| formula | symmetry | system | method | remark | net magnetization [μ_B/atom] | observed |
|---|---|---|---|---|---|---|
| Br4FeRb2 | No. 139 | - | HSE06 | not the ground state | 0.57 | - |
| Fe3Mo | No. 139 | - | PBEsol+SOC | doubtful | 0.22 | - |
| 2H-VS2 | P63/mmc | - | r2SCAN+D3(BJ) | - | 0.32 | - |
| MgCd2CuO4 | R3m | - | LDA+U | - | 0.13 | - |
| FePt2Ni | P4/mmm | -2.25% uniaxial strain along [001], other dimensions held | HSE06 | - | 1.42 | - |
| O4TiV2 | No. 74 | - | r2SCAN | - | 0.00 | - |
| FeNi3 | P4/mmm | - | rVV10 | not the ground state | 0.13 | FeNi3 (Cu3Au type, Pm-3m): saturation moment per atom 1.2 μB (ordered, approximate) |
| CrF6Y | No. 225 | - | r2SCAN+rVV10 | - | 0.38 | - |